- Sc3Co2In4 (space group P-6): DFT-r2SCAN formation energy -0.40 eV per atom